formula	method	result
threefold-coordinated oxygen vacancy in polar HfO2 at Δμ(O) = −2 eV	our DFT code (r2SCAN, Freysoldt)	first-electron relaxation energy 1.04 eV; optical ionization energy of the first trapped electron 3.27 eV; E_bind 0.000 eV
four-coordinate Cl adjacent to Ge in Y2O3 (Δμ(O) = −4 eV)	VASP (PBEsol, Makov-Payne)	first-electron relaxation energy 1.42 eV; optical ionization energy of the first trapped electron 3.02 eV; effective correlation energy U_eff -0.570 eV